Computed values

| Compound | Symmetry | Case | Functional | Remark | Result |
|---|---|---|---|---|---|
| CdGa4As4S | R3m | - | r²SCAN with spin–orbit coupling | The undoped crystal's own electrons and holes change the coefficient by 10 μV/K or more up to 10¹⁸ per cm³ at 900 K, and the second set's often at heavier doping and lower temperature too. Those values hang on the gap, and on giving electrons and holes the same relaxation time. r2SCAN usually makes a gap too narrow. HSE06 gives these bands a gap of 1.17 eV | thermopower S (undoped, T = 600 K) -514 μV K⁻¹; thermopower S (undoped, T = 900 K) -366 μV K⁻¹ |
| ZnInAlTe3Se | P1 | mobile electrons | HSE06 with spin–orbit coupling | - | S (600 K, doping 1e+18 cm⁻³) -551 μV K⁻¹; S (600 K, doping 1e+19 cm⁻³) -356 μV K⁻¹; S (600 K, doping 1e+20 cm⁻³) -180 μV K⁻¹; S (600 K, doping 1e+21 cm⁻³) -62 μV K⁻¹ |